First-principles data

Formula, Symmetry, Case, Method, Result
GeSi2C2Sn, Cm, -1% uniaxial strain along [001], SCAN, calculated band gap 0.00 eV
inverse spinel dicadmium stannate, Imma, -, DFT (PBE), lattice constant a 6.497 Å; lattice constant b 6.540 Å; lattice constant c 9.538 Å; density 6.679 g/cm³; mean distance to the nearest neighbour 2.137 Å; shortest distance from Sn to another atom 2.057 Å
Cu4Ag, C2/m, -1% biaxial strain in the (100) plane, DFT (r2SCAN), longest distance from Ag to its first shell of neighbours 2.671 Å; strain normal to the (100) plane 1.431 %
2H beta-gallium monoselenide, -, -, PBE+D3(BJ), lowest optical phonon at the zone centre (negative if imaginary) 20.75 cm⁻¹